Compound  Symmetry  Method  Result
potassium indium plutonium chloride (KInPuCl5)  P-1, #2  r2SCAN+rVV10  d_NN(Pu–Cl) 2.67 Å; d_NN(In–Cl) 2.87 Å; d_NN(K–Cl) 3.11 Å
V-W-Ru compound V4WRu3  Pmmm, #47  r²SCAN  d_NN(V–Ru) 2.57 Å; d_NN(V–W) 2.60 Å
La-Y-Mg compound La15YMg4  P4/mmm, #123  r²SCAN  nearest-neighbour La–La distance 3.62 Å; d_NN(La–Mg) 3.64 Å; d_NN(La–Y) 3.66 Å
NiTiSnSe3  P21/m  r2SCAN+rVV10  d_NN(Ni–Se) 2.35 Å; d_NN(Ti–Se) 2.50 Å; d_NN(Ni–Sn) 2.78 Å
Sr-Au compound Sr2Au3  Cmcm, #63  r²SCAN  nearest-neighbour Au–Au distance 2.72 Å; d_NN(Sr–Au) 3.17 Å
Hf8Pd3Cu  P4/mmm  r²SCAN  d_NN(Hf–Cu) 2.85 Å; d_NN(Hf–Pd) 2.87 Å
Sr-Ir-Zn compound Sr3IrZn  Pmmn, #59  r²SCAN  d_NN(Ir–Zn) 2.46 Å; d_NN(Sr–Ir) 3.11 Å
SrAlIO6  P-31c, #163  r²SCAN  d_NN(I–O) 1.88 Å; d_NN(Al–O) 1.91 Å; d_NN(Sr–O) 2.53 Å
CsGa(SO4)2  P-3  r²SCAN  d_NN(S–O) 1.45 Å; d_NN(Ga–O) 1.96 Å; d_NN(Cs–O) 3.09 Å
Sc-Ta-Rh compound Sc2TaRh3  Cmmm, #65  r²SCAN  d_NN(Ta–Rh) 2.68 Å; d_NN(Sc–Rh) 2.78 Å
CrIrAl2  Fm-3m  r²SCAN  d_NN(Cr–Al) 2.61 Å; d_NN(Ir–Al) 2.61 Å
BeSe  P42/mnm  r²SCAN  d_NN(Be–Se) 2.21 Å
Rb2Zn2Se2S  C2/m  r2SCAN+rVV10  d_NN(Zn–S) 2.26 Å; d_NN(Zn–Se) 2.51 Å; d_NN(Rb–S) 3.18 Å
KCeSiS4  P21  r2SCAN+rVV10  d_NN(Si–S) 2.10 Å; d_NN(Ce–S) 2.85 Å; d_NN(K–S) 3.23 Å
calcium vanadium nitride (Ca2VN3)  Cmc21, #36  r²SCAN  d_NN(V–N) 1.79 Å; d_NN(Ca–N) 2.33 Å
tantalum copper phosphide (Ta2CuP)  P21/m, #11  r²SCAN  d_NN(Cu–P) 2.24 Å; d_NN(Ta–P) 2.56 Å
thallium beryllium chloride (Tl2BeCl4)  P21/m, #11  r2SCAN+rVV10  d_NN(Be–Cl) 2.02 Å; d_NN(Tl–Cl) 3.10 Å
Sc-Ru-Ga compound Sc5Ru4Ga  P4/mmm, #123  r²SCAN  d_NN(Sc–Ru) 2.70 Å; d_NN(Sc–Ga) 2.91 Å
KGa3Br8  C2/m  r2SCAN+rVV10  d_NN(Ga–Br) 2.32 Å; d_NN(K–Br) 3.32 Å
La-Ir-Zn compound La2IrZn  P21/m, #11  r²SCAN  d_NN(Ir–Zn) 2.77 Å; d_NN(La–Ir) 3.01 Å
Hf2FeAg  P4/mmm  r²SCAN  d_NN(Hf–Fe) 2.73 Å; d_NN(Hf–Ag) 2.99 Å
radium yttrium manganese oxide (Ra4YMn3O12)  R-3m, #166  r2SCAN+U  d_NN(Mn–O) 1.84 Å; d_NN(Y–O) 2.23 Å; d_NN(Ra–O) 2.93 Å
La-Pt-Zn-Al compound La2Pt3ZnAl4  P-4m2, #115  r²SCAN  d_NN(Pt–Al) 2.51 Å; d_NN(Zn–Al) 2.56 Å; d_NN(La–Al) 3.31 Å
Nd-Mg-Pt compound NdMgPt  P-62m, #189  r²SCAN  d_NN(Mg–Pt) 2.74 Å; d_NN(Nd–Pt) 3.07 Å
gadolinium titanium oxide (Gd7Ti8O26)  P1, #1  r2SCAN+U  d_NN(Ti–O) 1.78 Å; d_NN(Gd–O) 2.14 Å
Nb4Rh  R-3m  r²SCAN  d_NN(Nb–Rh) 2.76 Å; nearest-neighbour Nb–Nb distance 2.79 Å
Fe-Ni-Al compound FeNiAl5  Amm2, #38  r²SCAN  d_NN(Fe–Al) 2.33 Å; d_NN(Ni–Al) 2.41 Å
InO2H  Pnnm, #58  r²SCAN  d_NN(O–H) 1.21 Å; d_NN(In–O) 2.18 Å
NaGeTcO5  C2/c, #15  r²SCAN  d_NN(Ge–O) 1.75 Å; d_NN(Tc–O) 1.87 Å; d_NN(Na–O) 2.41 Å
lanthanum gold nitride (La3AuN)  P4/mbm, #127  r2SCAN+rVV10  d_NN(La–N) 2.55 Å; d_NN(La–Au) 3.16 Å
iron chromium telluride (FeCrTe4)  P2/m, #10  r2SCAN+rVV10  d_NN(Fe–Te) 2.63 Å; d_NN(Cr–Te) 2.68 Å
Sc-Hf-Au-Ga compound ScHfAu2Ga2  P-6m2, #187  r²SCAN  d_NN(Au–Ga) 2.55 Å; d_NN(Hf–Ga) 2.88 Å; d_NN(Sc–Au) 2.94 Å